First-principles data

an B interstitial at the metastable configuration of the coincidence-lattice interface between Al-terminated θ-CuAl2(001) and Ta-terminated WC-type TaN(0001) (one solute per 1.08 nm² of interface, lattice-matched at 3:15 surface cells with a 15° twist, mismatch strain of 0.1% and -3.7% taken up by TaN) was studied in DFT (r2SCAN) (remark: not checked against measurements; an idealized interface, with no sites tried inside the TaN; the clean interface may be only metastable; the fracture surfaces are metastable; the host has moments that may be an artifact; the conductor would break within itself first), where its ΔE_FS of an interstitial solute, bulk CuAl2 site to CuAl2 fracture surface (negative if bound) equals -0.75 eV.